Computed values

Q: What does PET-OMat-S (machine-learned potential) give for the Si(Al) defect (site 2 of 3) in rhombohedral Al2O3 [R-3, rhombohedral] (1 in 16)?
A: The substitutional energy is 3.2 eV.

Q: What does HSE06@PBE give for a two-dimensional (2D) nanosheet of orthorhombic W2Se3Te [Pmc21, orthorhombic] (2 layers)?
A: The computed band gap E_g is 1.5 eV.